First-principles data

When As2 Mn2 Ra1 (I4/mmm, tetragonal) is calculated with r²SCAN, the rigidity modulus is 31 GPa and the elastic modulus is 77 GPa.

We ran the study of a defect (r²SCAN+rVV10, against HSE06's band edges) on a vanadium atom occupying an In lattice site in Cd1 In1 P1 Se1 (R3m, rhombohedral) and found that its defect formation energy for a midgap Fermi level, minimized over the allowed atomic chemical potentials is 1.51 eV.

We ran r²SCANh on B1 In26 N27 (F4̄3m, cubic) and found that its heat of formation is -0.06 eV per atom.

We ran HSE06 on ZnBeO2 (Pna21) (remark: or more) and found that its smallest HSE06 direct gap between the first and second conduction bands near the band edge is 3 eV.

We ran r²SCAN+rVV10 on CaTl2Bi (P4/mmm) and found that its volume per atom is 29.3 Å^3/atom.

When Ag1 As1 O6 Te1 (P3̄1c, trigonal) is calculated with r²SCAN, the rigidity modulus is 33 GPa and the elastic modulus is 88 GPa.

We ran r²SCAN on Zr4Pd2N (Fd-3m) and found that its net spin moment is 0.00 μ_B/atom.

We ran vdW-DF-cx on Hf8 S1 Se32 Te7 (C2/m, monoclinic) and found that its heat of formation is -0.63 eV per atom.

We ran the study of doping limits (r²SCAN+rVV10, against HSE06's band edges) on Ga4 S1 Sb2 Sn1 (I4̄2m, tetragonal) and found that its p-type doping limit above the VBM is 0.22 eV, its depth of the n-type pinning level below the bottom of the conduction band is 0.48 eV and its lesser of the p-type doping limit above E_V and the n-type doping limit below E_C is 0.22 eV.

When BiInO3 (Pna21) is calculated with r²SCAN (remark: without LO-TO splitting), the highest-frequency Γ mode without LO–TO splitting is 595 cm-1.

When a Ga8 Nb7 O32 Ta1(101) slab (Cm, monoclinic) is calculated with r²SCAN, the surface formation energy is 0.97 J/m².

When Ti3NiAl2N (Fd-3m) is calculated with r²SCAN, the heat of formation is -1.04 eV per atom.